With r2SCAN+rVV10, we obtain for BaPbS$_2$ in P2$_1$/c an enthalpy of formation of -1.56 eV atom⁻¹.

Calculations on the (0 0 1) surface plane of Ca$_3$Al$_2$Te$_2$O$_{12}$ in P1 with r²SCAN (remark: may be polar) yield a surface energy σ of 1.68 J/m^2.

With r²SCAN, we obtain for manganese aluminum in Pmma a bulk modulus of 89 GPa.

With r²SCAN, we obtain for Ca$_5$O$_4$Te in P2$_1$/m a bulk modulus of 63 GPa.

With r2SCAN+rVV10, we obtain for NaPb$_2$BiSe$_4$ in C2/m a D$_{calc}$ of 7.19 g/cc, an energy relative to the most stable decomposition products of 8 meV per atom and an E$_{coh}$ of 3.34 eV atom⁻¹.

With r²SCAN, we obtain for lead zirconium oxide in P2$_1$/c a modulus of elasticity in shear of 33 GPa and a Young's modulus of elasticity of 81 GPa.

Calculations on Pt$_4$Br$_7$F$_9$ in Pm with rev-vdW-DF2 yield an atomic volume of 18.4 Å3/atom.

Calculations on Cu$_2$Ga$_2$Al$_4$TeS$_9$ in P1 with DD-r2SCANH with spin-orbit coupling yield an E$_g$^dir − E$_g$ (DD-r2SCANH) of 0.00 eV.